formula, space group, case, functional, remark, top zone-centre optical mode [cm-1]
Mn4Co3Fe, "P4/mmm, #123", -, PET-OMat-S (machine-learned potential), without LO-TO splitting, 302
ordered ScZn2.5Cd0.5, "Amm2, #38", -, MACE-MPA-0 (machine-learned potential), without LO-TO splitting, 192
Ga2Al4P5As, "Cm, #8", -, PET-OMAD-S+D3(BJ) (machine-learned potential), without LO-TO splitting, 451
Pt2CoNiAl4, "P4mm, #99", -, PET-OMat-S (machine-learned potential), without LO-TO splitting, 356
TiCoGe, "P63mc, #186", -, MACE-MPA-0 (machine-learned potential), without LO-TO splitting, 278
FeCoPd6, P4/mmm, -, EAM (force field), without LO-TO splitting, 230
Sc4CdCu2Zn, R-3m, -, PET-MAD-S 1.6 (machine-learned potential), without LO-TO splitting, 231
PdCuSn4, "P4/mmm, #123", -, HSE06, without LO-TO splitting, 158
CrMnAl2, "P4/mmm, #123", -, PET-OMat-S (machine-learned potential), without LO-TO splitting, 337
Zn2Ni12CuAg, "Cmmm, #65", -, SevenNet-0 (machine-learned potential), without LO-TO splitting, 262
Mn3Co4Ga, P4/mmm, -, SevenNet-l3i5 (machine-learned potential), without LO-TO splitting, 250
BaRuPF, "P4/nmm, #129", -, PET-MAD-S 1.6 (machine-learned potential), without LO-TO splitting, 359
C2H4N4, "P21/c, #14", P = 1 GPa, r2SCAN+D3(BJ), without LO-TO splitting, 3345
La5AuS8, "I-4, #82", -, SevenNet-l3i5 (machine-learned potential), without LO-TO splitting, 268
FeCoPt4, "P21/m, #11", -, PET-OMat-S (machine-learned potential), without LO-TO splitting, 204
ordered Rb1.5K0.5CdPb, "Pm, #6", -, PET-OMAD-S (machine-learned potential), without LO-TO splitting, 157